Computed values

SiI4/MoSi2(10-11) (hexagonal phase, Si termination) was studied in detailed balance with unit sticking on r2SCAN+rVV10//rev-vdW-DF2 (remark: the same calculation in rev-vdW-DF2 missed its lab check on binding energies), where its log10 k_des(200 °C) in s⁻¹ equals 9.9, its log10 k_des(300 °C) in s⁻¹ equals 11.0 and its log10 k_des(400 °C) in s⁻¹ equals 11.8.
An In atom (bonded to 5 O; 2.07 Å from the defect) at an O vacancy (charge +2; the missing O was bonded to 1 In and 2 Ga; nearest metals In at 2.1 Å, Ga at 2.6 Å, Ga at 2.7 Å, Ga at 2.8 Å and Zn at 3.0 Å) in amorphous InGaZnO4 (a-InGaZnO4) was studied in LAK on r2SCAN geometries (remark: such values missed their lab check, which had only other elements; a learned potential made the glass; includes a lasting rearrangement of the glass), where its ¹¹⁵In quadrupolar coupling constant C_Q equals -173 MHz.
Within r2SCAN + a Boltzmann size-effect model, NbPd2 in Immm, no. 71 ((110) top surface, current along [1-10], single crystal with fully diffuse surfaces) (remark: not checked against measurements; its bulk resistivity comes from a calculation that missed its lab check) is found to have a line resistivity at 295 K (5 nm CD, aspect ratio 1) of 24.4 uOhm cm, a line resistivity at 295 K (10 nm CD, aspect ratio 1) of 17.3 uOhm cm and a line resistivity at 295 K (20 nm CD, aspect ratio 1) of 13.7 uOhm cm.
ZrCl4 on the bare (10-10) surface of wurtzite ZnO (coverage 0.75 per nm², intact) was studied in RPBE-D3//r2SCAN+rVV10 (remark: not checked against measurements), where its ΔE_ads (negative means binding) equals -3.49 eV.
Within DFT-HSE06, N on O's site in monoclinic HfO2 in P21/c (on the O site with 3 Hf neighbours at a mean 2.08 Å, net spin 0 μB at charge +5 and 1 μB at charge +4) (remark: it has rearranged away from the named sites; an unsure charge correction; the host also self-traps holes; such barriers missed their lab check, and real ones can be far lower) is found to have a height of the crossing point above the initial-state minimum in the configuration coordinate diagram, hole capture at q = +4 of 0.14 eV and a Marcus barrier for valence-band hole capture by the +4 charge state of 0.13 eV.
Within DFT-r2SCAN, polar orthorhombic (Pca21) ZrO2 with Gd on 6.25% of the cation sites and compensating vacancies on 1.56% of the O sites (clamped to the polar phase's (111) plane at +2% biaxial strain, in its own lowest orientation, one quasi-random Zr30Gd2O63 cell) (remark: not checked against measurements) is found to have a short lattice constant of the pseudocubic cell of 5.140 Å, an intermediate pseudocubic lattice parameter of 5.174 Å and a longest edge of the pseudocubic cell of 5.334 Å.
Within r2SCAN+rVV10, a surface Ni atom (bonded to 5 Si, and to C and Al of the adsorbate; 0.2 Å above the adsorbate-free surface's top heavy atom) beside intact adsorbed AlMe3 on clean NiSi(010) (Pnma setting, b the shortest axis) (coverage 0.89 per nm²) (remark: the thin slab distorts; the surface is metastable, as it has a lower form; at best metastable, as a reacted form is lower) is found to have a minimum bond distance r_min(Ni–Si) of 2.33 Å, a maximum Ni–Si bond length of 2.59 Å, a d(Ni–C_ads) of 2.15 Å and a d(Ni–Al_ads) of 2.40 Å.
wurtzite-type Al0.67Sc0.33N with magnesium substituted on 4.17% and hafnium on 4.17% of the cation sites (stress-free, one quasi-random Al28Sc16Hf2Mg2N48 cell) was studied in DFT (LDA), where its longitudinal wave velocity along the c axis at constant electric displacement equals 7.80 km s⁻¹.
Within DFT-PBEsol, the asymmetric 67° (-4 7 -1)/(1 -6 13) interface in a bicrystal of C11b WSi2 (remark: not checked against measurements) is found to have a GBE of 2.2 J m-2.
Interstitial O in β-Si3N4 in P63/m (charge +1, spin 1/2, about C1 symmetry, nucleus: N with 1 O at 1.30 Å and 2 Si at 1.80 Å, with the most spin) was studied in DD-PBE0 on HSE06 geometries, where its ¹⁴N Fermi contact hyperfine constant equals 27.9 MHz, its ¹⁴N anisotropic hyperfine constant b (A∥ = a + 2b) equals 33.0 MHz, its CQ(¹⁴N) equals 4.36 MHz and its Voronoi spin population of the atom equals 0.581 electrons.
A C atom (in C3H9O3Si; bonded to 3 H and O; one of 3 alike) of the adsorbed product of the step O-H* + SiPh(OMe)3 → O-Si(OMe)3* + C6H6 on hydroxylated α-cristobalite SiO2(101) (single silanols, 4.9 OH/nm²) (coverage 0.61 per nm²) was studied in r2SCAN ΔSCF on r2SCAN+rVV10 geometries (remark: not checked against measurements; the product may have lower forms), where its core-level C 1s binding-energy shift (relative to C bonded to 3 H and O in gaseous SiPh(OMe)3) equals 0.24 eV, its initial-state part of the C 1s shift (relative to C bonded to 3 H and O in gaseous SiPh(OMe)3) equals 0.72 eV and its final-state (screening) part of the C 1s shift (relative to C bonded to 3 H and O in gaseous SiPh(OMe)3) equals -0.48 eV.
gaseous RuH3 (name: ruthenium trihydride) was studied in CCSD(T)//ωB97X-D3(BJ) (remark: not checked against measurements), where its vertical IE equals 8.86 eV, its ionization energy (adiabatic, cation rearranged) equals 7.80 eV and its vertical electron affinity (VEA) equals 1.00 eV.